Computed values

Formula & Space group & System & expt. & Functional & Result \\
\hline
UMnB4 & Cmmm & - & - & DFT (PBE) & density ρ 9.84 g/cm3; energy above the convex hull of competing phases -4 meV atom⁻¹; E_coh 6.45 eV atom⁻¹; DOS at EF 0.78 per eV per atom \\
lepidocrocite-type VO(OH) & Cmc21 & - & VO(OH) (montroseite, Pnma): density 4 g/cm³ & DFT (PBE) & density ρ 3.96 g/cm3; energy above the convex hull of competing phases 31 meV atom⁻¹; E_coh 5.26 eV atom⁻¹ \\
Cr3IrN & Pm-3m & - & - & r2SCAN meta-GGA & density ρ 10.31 g/cm3; energy above the convex hull of competing phases 85 meV atom⁻¹; E_coh 4.83 eV atom⁻¹; DOS at EF 0.59 per eV per atom \\
K3Mn2NiP3 & P4/nmm & - & - & r2SCAN meta-GGA & mean atomic volume 21.8 Å³ per atom \\
Sr2MnZrO6 & Fm-3m & - & - & r²SCAN+U & spontaneous magnetization 0.00 T \\
RbPdCrF6 & F-43m & element: Cr & - & r²SCAN+U+V (U and V by linear response) & fundamental gap from Hubbard-corrected r2SCAN (r2SCAN+U+V) 4.90 eV \\
CeCo12B6 & R-3m & - & - & r2SCAN meta-GGA & mean atomic volume 9.8 Å³ per atom \\
NaBeAlF6 & P-31c & - & - & r2SCAN meta-GGA & mean atomic volume 10.5 Å³ per atom \\
CaCuScTe3 & Cmcm & - & - & r²SCAN+rVV10 & mean atomic volume 26.2 Å³ per atom \\
LiNdPb6 & P4mm & - & - & r2SCAN meta-GGA & density ρ 10.20 g/cm3; energy above the convex hull of competing phases 13 meV atom⁻¹; DOS at EF 0.37 per eV per atom \\
Y2FeCo3 & P63/mmc & - & - & DFT (PBEsol) & density ρ 7.64 g/cm3; DOS at EF 1.28 per eV per atom \\
LaRhSb & P63/mmc & - & LaRhSb (Pnma): band gap 0 eV (a metal, no gap) & r2SCAN meta-GGA & computed energy band gap 0.00 eV \\
Mn3Os & I4mm & - & - & r2SCAN meta-GGA & mean atomic volume 14.0 Å³ per atom \\
ScCu2 & I4/mmm & - & - & r2SCAN meta-GGA & bulk modulus B 112 GPa \\
MgHg3Se4 & P-43m & - & - & r²SCAN+rVV10 & density ρ 6.93 g/cm3; energy above the convex hull of competing phases 37 meV atom⁻¹; E_coh 2.38 eV atom⁻¹ \\
Re3O5Cl8 & C2 & - & - & r²SCAN+rVV10 & density ρ 4.70 g/cm3; energy above the convex hull of competing phases 35 meV atom⁻¹; E_coh 4.26 eV atom⁻¹; DOS at EF 0.17 per eV per atom \\
Ca2Rh5B4 & Fmmm & - & - & DFT (PBE) & G-modulus 82.6 GPa; Young's modulus (Y) 211 GPa \\
Cs3Bi & P213 & - & - & DFT (PBE) & net magnetic moment μ 0.00 μB/atom \\
Na5Co2F12 & P1 & - & - & r²SCAN+U & density ρ 3.18 g/cm3; energy above the convex hull of competing phases 15 meV atom⁻¹ \\
CeGdNi4 & F-43m & - & - & r2SCAN meta-GGA & net magnetic moment μ 1.28 μB/atom \\
LiOH & P4/nmm & - & formation enthalpy -484.93 kJ/mol (298.15 K) & r2SCAN meta-GGA & formation energy per atom -1.64 eV atom⁻¹ \\
Li8Co3RuO12 & P3m1 & - & - & r²SCAN+U & density ρ 4.43 g/cm3; DOS at EF 0.191 per eV per atom \\
Mn5CH3 & Cmcm & - & - & DFT (PBEsol) & mean atomic volume 6.9 Å³ per atom \\
MnFeSe2 & Pna21 & - & - & r²SCAN+rVV10 & largest local moment 4.20 Bohr magnetons; spontaneous magnetization 0.12 T; magnetic energy difference ΔE = E_other − EFM (lowest-energy other order) -189 meV per magnetic atom \\